{"compound": "cassiterite (SnO2)", "system": "In_{Sn}-Sb_{Sn} complex, charge +1, spin 1/2, about Cs symmetry, nucleus: Sn with 6 O at 2.04 to 2.12 Å, 4.88 Å from the atom with the most spin, mean of 2 alike", "method": "hybrid DFT (HSE06)", "remark": "the isotropic part lacks core polarization", "isotropic ¹¹⁹Sn hyperfine coupling a [MHz]": 12.6, "axial ¹¹⁹Sn hyperfine coupling b (A∥ = a + 2b) [MHz]": -0.66}